When the band of the C-C stretch of CH3 bonded to C (mixed with the N-C stretch of CH2 bonded to C and N; the lower in wavenumber of 2 such; 2 modes per cell) at the reacting site after the step N-H* + Hf(NEtMe)4 → N-Hf(NEtMe)3* + HNEtMe on NH2/H-terminated Si(100)-(2×1) (one of each per dimer, all NH2 on the same side of the dimer row) (slab model with a cell area of 1.2 nm²) is calculated with DFT (PBEsol) (remark: the product may have lower forms), the average bond length for the stretching mode is 1.526 Å.
When the band of the Si-O stretch of OH bonded to Si (mixed with the bend of OH bonded to Si; motion of the slab's own bonds; 8 modes per cell) at the reacting site after the step O-MoOCl3* + H2O → O-MoOCl2(OH)* + HCl (earlier: MoOCl4 binds at O-H and loses Cl as HCl) on hydroxylated α-cristobalite SiO2(101) (single silanols, 4.9 OH/nm²) (slab model with a cell area of 1.6 nm²) is calculated with rev-vdW-DF2 (remark: the product may have lower forms), the average bond length for the stretching mode is 1.645 Å.
When the band of the C-C stretch of CH3 bonded to C (mixed with the N-C stretch of CH2 bonded to C and N; Si-N stretch of NH bonded to Hf and Si; the lower in wavenumber of 2 such; 2 modes per cell) at the reacting site after the step N-H* + Hf(NEtMe)4 → N-Hf(NEtMe)3* + HNEtMe on β-Si3N4(0001) surface terminated with 6.0 NH2 and 6.0 NH per nm² (slab model with a cell area of 1.5 nm²) is calculated with rev-vdW-DF2 (remark: the product may have lower forms), the average bond length for the stretching mode is 1.534 Å.
We ran rev-vdW-DF2 on the band of the Pt-C stretch of CH bonded to two C and Pt (mixed with the skeletal bend at CH bonded to two C and Pt; one mode per cell) at the reacting site after the step Pt(MeCp)Me3 → C9H15Pt* + H* (Pt(MeCp)Me3 dissociates at a C-H bond of the ring's methyl) on Ru(0001) with hcp-site O at one-quarter-monolayer coverage in a (2×2) arrangement (slab model with a cell area of 1.0 nm²) (remark: the product may have lower forms) and found that its average bond length for the stretching mode is 2.337 Å.